Simulation summary

Task: estimate the MACE-MPA-0 (machine-learned potential) result for Ta5Mo (Cmmm) (at 16 GPa).
Answer: volume 17 Å³/atom